First-principles data

the transition state of the gas-phase ligand exchange SiF4 + SiCl4 → SiClF3 + SiCl3F (singlet path) was studied in ωB97X-D3(BJ), where its d(Si–F) of the breaking bond equals 1.89 Å, its Si–F Mayer BO (bond being broken) equals 0.56, its d(Si–Cl) of the breaking bond equals 2.29 Å, its Si–Cl Mayer BO (bond being broken) equals 0.67, its incipient Si–Cl bond distance equals 2.17 Å and its BO_Mayer(Si–Cl) of the forming bond equals 0.83.
the saddle point for the gas-phase SiF4 + Si2Cl6 → SiCl3SiF3 + SiCl3F silylation reaction (S = 0 pathway) was studied in ωB97X-D3(BJ), where its incipient Si–F bond distance equals 1.80 Å and its BO_Mayer(Si–F) of the forming bond equals 0.60.